When FeCo₄Si₃ (space group Cmmm, #65) is calculated with DFT (PBEsol), the average distance from Co to its 8 nearest neighbors is 2.411 Å.